Calculated properties

formula; system; theory; remark; density of states within about 0.4 eV of the Fermi energy [states/eV per atom]
cubic perovskite BaNbO3; tantalum at the niobium position, sublattice concentration 1/8; rev-vdW-DF2; doubtful: the k-mesh, or the interpolation on it, may be too coarse; 0.285